{"compound": "TaRhNiCu", "space_group": "I-4m2", "system": "(100) surface, 7.6 Å film", "method": "HSE12s", "density of states within about 0.2 eV of the Fermi level [states/eV per atom]": 0.588}
{"compound": "magnesium antimonide (Mg5Sb)", "space_group": "Cmmm", "system": "(100)-oriented surface, 11.1 Å thick layer", "method": "BEEF-vdW", "density of states within about 0.2 eV of the Fermi level [states/eV per atom]": 0.420}
{"compound": "NbMo4 intermetallic", "space_group": "I4/m", "system": "(101)-oriented surface, 8.6 Å thick layer", "method": "PBEsol", "density of states within about 0.2 eV of the Fermi level [states/eV per atom]": 0.805}
{"compound": "cerium aluminum germanide (CeAl2Ge2)", "space_group": "P-3m1", "system": "(11-20)-oriented surface, 6.4 Å thick layer", "method": "PBEsol", "density of states within about 0.2 eV of the Fermi level [states/eV per atom]": 1.860, "spin polarisation near the Fermi level [%]": 77.35, "largest spin moment on one atom [μB]": 0.906}
{"compound": "RhPd5 intermetallic", "space_group": "Cmmm", "system": "(010)-oriented surface, 11.6 Å thick layer", "method": "r2SCAN+D3(BJ)-ATM", "density of states within about 0.2 eV of the Fermi level [states/eV per atom]": 1.906}
{"compound": "Sc6RuCo", "space_group": "I4/mmm", "method": "HSE06", "density of states within about 0.2 eV of the Fermi level [states/eV per atom]": 0.444, "spin polarisation near the Fermi level [%]": 76.58, "largest spin moment on one atom [μB]": 1.571}
{"compound": "Ba2PtAl2 intermetallic", "space_group": "R-3m", "system": "(11-20)-oriented surface, 8.6 Å thick layer", "method": "LDA", "density of states within about 0.2 eV of the Fermi level [states/eV per atom]": 0.888}
{"compound": "V2Ru", "space_group": "P-3m1", "system": "(11-20) surface, 10.3 Å film", "method": "r²SCAN", "density of states within about 0.2 eV of the Fermi level [states/eV per atom]": 1.014}
{"compound": "platinum nickel germanide (Pt5NiGe4)", "space_group": "Amm2", "system": "(010)-oriented surface, 6.9 Å thick layer", "method": "PBEsol", "remark": "doubtful", "density of states within about 0.2 eV of the Fermi level [states/eV per atom]": 0.434}
{"compound": "Ag8In3 intermetallic", "space_group": "C2/m", "system": "(100)-oriented surface, 4.5 Å thick layer", "method": "PBEsol", "density of states within about 0.2 eV of the Fermi level [states/eV per atom]": 0.429}
{"compound": "manganese boride (Mn3B4)", "space_group": "Immm", "system": "(100)-oriented surface, 5.8 Å thick layer", "method": "r²SCAN", "density of states within about 0.2 eV of the Fermi level [states/eV per atom]": 0.392, "spin polarisation near the Fermi level [%]": -31.10, "largest spin moment on one atom [μB]": 3.631}
{"compound": "Pd3Cu2 intermetallic", "space_group": "P4/mmm", "system": "(110)-oriented surface, 7.7 Å thick layer", "method": "PBEsol", "remark": "doubtful", "density of states within about 0.2 eV of the Fermi level [states/eV per atom]": 1.136}